DFT results

Calculations on an O atom (bonded to 1 In, 1 Ga and 1 Zn; 3.17 Å from the defect) at an O vacancy holding two H (charge 0; as two H on metals; the missing O was bonded to 2 In and 2 Zn; nearest metals In at 1.9 Å, In at 2.2 Å, Zn at 2.3 Å, Zn at 2.3 Å and Ga at 3.4 Å) in amorphous InGaZnO4 of low density (5.24 g/cm³) with LAK on r²SCAN geometries (remark: such values missed their lab check; a learned potential made the glass; the sign means little, as η is near 1) yield a quadrupole coupling C_Q of ¹⁷O of -2.57 MHz.